DFT results

crystal  case  method  remark  result
α-cristobalite SiO2(101) with a single-silanol density of 4.9 nm⁻²  reaction O-Zr(NEtMe)3* + N2H4 → O-Zr(NEtMe)2(NHNH2)* + HNEtMe (co-reactant's ligand exchange; following O-H* + Zr(NEtMe)4 → O-Zr(NEtMe)3* + HNEtMe; the grafted Zr is bonded to one O and one OH of the surface), simulation cell of area 1.63 nm²  HSE06-D3(BJ)//r²SCAN+rVV10 with a ωB97M-V cluster correction  not checked against measurements  adsorption energy before reaction (negative if bound) -0.82 eV
Cl-terminated Ge(100)-(2×1) (one Cl per dimer atom)  etch step (*Ge)2GeCl2 + H2O(g) → (*Ge)GeCl2(OH) + *GeH (H2O breaking the Ge-Ge back bond; once the site has reacted with 1 Cl2), in-plane cell area of 1.28 nm²  rev-vdW-DF2//r²SCAN+rVV10  not checked against measurements; includes the strain of a crowded layer  adsorption energy before reaction (negative if bound) -0.42 eV; reaction energy (from the separated reactants to the product) -0.34 eV